Formula; Symmetry; Method; Result
Zn4Pd3Mn; No. 123; DFT-LDA; net magnetization 0.3 μ_B/atom
Hf3Ge2; No. 127; DFT (r2SCAN); volume 19 Å^3/atom